Calculated properties

- amorphous In-Ga-O with In:Ga = 1:5, O atom (bonded to 1 In and 2 Ga at 1.81 to 2.28 Å), melt-quench model no. 3, without defects: r²SCAN (remark: such values missed their lab check; a learned potential made the glass; the sign means little, as η is near 1) electric quadrupole coupling constant C_Q of the O-17 nucleus 5.38 MHz, asymmetry parameter of the nuclear quadrupole interaction 0.93
- amorphous phase of In-Ga-Zn-O with 5:1:6 cation stoichiometry, In atom (neighbours O at 2.13, 2.13, 2.14, 2.15 and 2.22 Å; nearest metal Ga at 3.10 Å; 2.49 Å from the defect) at an O vacancy with one H 4.0 Å away (charge 0; as H on metal; the missing O was bonded to 4 Zn; the metals nearest to the vacant site are Zn at 1.7 Å, Zn at 1.9 Å, Zn at 2.0 Å, In at 2.5 Å and Zn at 3.2 Å): LAK on r²SCAN geometries (remark: not checked against measurements; a learned potential made the glass; it may ionize in a larger cell; the isotropic part lacks core polarization; this form is never the stable one in HSE06) isotropic hyperfine constant A_iso of ¹¹⁵In 102 MHz, smallest-magnitude eigenvalue of the In-115 hyperfine matrix 97.0 MHz, intermediate-magnitude principal value of the ¹¹⁵In hyperfine tensor 98.0 MHz, largest-magnitude principal value of the ¹¹⁵In hyperfine tensor 111 MHz